DFT results

| Compound | Symmetry | Theory | Net moment [μB per atom] |
|---|---|---|---|
| monoclinic Ag3CdF7 (silver cadmium fluoride) | Cm | r2SCAN meta-GGA | 0.18 |
| hexagonal La6IrSb2 (lanthanum iridium antimonide) | P-62m | r2SCAN+rVV10 | 0.20 |
| Cr4MnGa | C2/m | r2SCAN meta-GGA | 0.00 |
| YCo4Ge2 | P42/mnm | r2SCAN meta-GGA | 0.87 |
| V4Fe4Ir5 | I4/m | r2SCAN meta-GGA | 0.63 |
| orthorhombic intermetallic CeRh | Cmcm | r2SCAN meta-GGA | 0.15 |
| monoclinic CaW3O9 (calcium tungsten oxide) | P2_1/m | r2SCAN+U | 0.15 |
| trigonal Ac3CuMn2O9 (actinium copper manganese oxide) | P-3m1 | r2SCAN+U | 0.40 |